Computed values

| Formula | Space group | System | Theory | Remark | Result |
|---|---|---|---|---|---|
| cubic TiO2 (titania) | #227 | -0.75% (110) biaxial strain | PET-OMAD-S (machine-learned potential) | - | energy relative to the unstrained cell 0.802 meV/atom; mean in-plane stress, positive in tension -0.689 GPa |
| cubic BaCd3Te4 | #221 | - | MACE-MPA-0 (machine-learned potential) | without LO-TO splitting | highest zone-center phonon frequency 158 cm⁻¹ |